{"formula": "Pb2SrTe3", "sg": "#164", "xc": "PBEsol", "electron effective mass [m_e]": 0.16}
{"formula": "dimorphite (tetraarsenic trisulfide)", "case": "+1% biaxial strain in the (001) plane, other dimensions held", "xc": "r2SCAN+D3(BJ)", "electron effective mass [m_e]": 1.02}
{"formula": "Bi2Te2ICl", "sg": "#156", "xc": "LDA", "electron effective mass [m_e]": 0.22}
{"formula": "Cs5AuO2Te", "sg": "P4/mmm", "case": "-0.75% uniaxial strain along [001]", "xc": "revTPSS", "remark": "doubtful", "electron effective mass [m_e]": 0.60}
{"formula": "Bi4LiSb3O14", "sg": "#15", "xc": "PBEsol", "electron effective mass [m_e]": 0.69}
{"formula": "InAlZnS2Te2", "sg": "#5", "xc": "PBEsol", "electron effective mass [m_e]": 0.23}
{"formula": "PdCaO3", "sg": "#194", "case": "at 8 GPa", "xc": "HSE06", "electron effective mass [m_e]": 0.81}
{"formula": "Ga2Sc3N5", "sg": "C2/m", "case": "+3% biaxial strain in the (010) plane", "xc": "PBEsol", "remark": "doubtful", "electron effective mass [m_e]": 0.44}
{"formula": "CsCl-type cesium bromide", "case": "-1.6% biaxial strain in the (110) plane", "xc": "EV93", "electron effective mass [m_e]": 0.36}
{"formula": "CrPbZnMgO6", "sg": "#146", "xc": "PBEsol+SOC", "remark": "doubtful", "electron effective mass [m_e]": 1.87}
{"formula": "ScKSe2", "sg": "#156", "xc": "r2SCAN", "remark": "doubtful", "electron effective mass [m_e]": 1.06}
{"formula": "BiCs2SbO4", "sg": "#5", "xc": "PBEsol", "electron effective mass [m_e]": 0.88}
{"formula": "BiNbO4", "sg": "Cmc21", "case": "+2% uniaxial strain along [010], other dimensions held", "xc": "PBEsol", "electron effective mass [m_e]": 0.84}
{"formula": "In2Si2O7 (indium disilicate)", "sg": "#11", "case": "-0.75% uniaxial strain along [100]", "xc": "r2SCAN", "electron effective mass [m_e]": 0.35}
{"formula": "CBr4N2S3", "sg": "#33", "xc": "HISS", "electron effective mass [m_e]": 5.10}
{"formula": "LiCa2AgCl6", "sg": "R3", "case": "-1% biaxial strain in the (0001) plane", "xc": "HSE06", "electron effective mass [m_e]": 0.48}
{"formula": "C2H10N2OSe3W", "sg": "P21/c", "xc": "r2SCAN+D3(BJ)", "electron effective mass [m_e]": 2.58}
{"formula": "C8H10N2O6", "sg": "#1", "case": "+2.4% uniaxial strain along [100], other dimensions held", "xc": "rVV10", "electron effective mass [m_e]": 4.92}
{"formula": "Bi4CaSrO8", "sg": "#8", "xc": "rev-vdW-DF2", "electron effective mass [m_e]": 0.47}
{"formula": "zircon-type LuVO4", "sg": "I41/amd", "case": "+1% uniaxial strain along [110], other dimensions held", "xc": "HLE16", "electron effective mass [m_e]": 1.65}
{"formula": "C6N6O3", "sg": "#4", "case": "at 4 GPa", "xc": "r2SCAN+D4", "electron effective mass [m_e]": 2.13}
{"formula": "BiGaAg2GeO6", "sg": "#5", "xc": "mBEEF", "electron effective mass [m_e]": 1.26}
{"formula": "B5AlN4P2", "sg": "#146", "xc": "r2SCAN", "electron effective mass [m_e]": 0.68}
{"formula": "VTiSc2O6", "sg": "#146", "xc": "HLE16", "remark": "not the ground state; doubtful", "electron effective mass [m_e]": 2.29}
{"formula": "CO2 (carbon dioxide)", "sg": "#60", "case": "at 1.5 GPa", "xc": "LDA", "electron effective mass [m_e]": 1.33}
{"formula": "X2-Y2SiO5", "sg": "C2/c", "case": "+1% biaxial strain in the (001) plane", "xc": "r2SCAN", "electron effective mass [m_e]": 0.58}
{"formula": "MoWAs2Br2", "sg": "#156", "case": "-2% biaxial strain in the (0001) plane", "xc": "vdW-DF", "electron effective mass [m_e]": 0.45}
{"formula": "Mg2GeO4 (magnesium orthogermanate)", "sg": "#12", "xc": "mTASK", "electron effective mass [m_e]": 0.40}
{"formula": "cinnabar-type HgSe", "sg": "P3221", "xc": "HSE06+D3(BJ)", "electron effective mass [m_e]": 0.47, "observed": "HgSe (F-43m): electron mass = 0.03 m_e (density-of-states)"}
{"formula": "CaPb2S3", "sg": "P-3m1", "xc": "PBEsol", "electron effective mass [m_e]": 0.22}
{"formula": "Ag3P11", "sg": "Cm", "xc": "PBEsol", "electron effective mass [m_e]": 0.46}
{"formula": "Cs6TeSO8F2", "sg": "#216", "case": "+1.5% biaxial strain in the (111) plane", "xc": "PBEsol", "electron effective mass [m_e]": 0.89}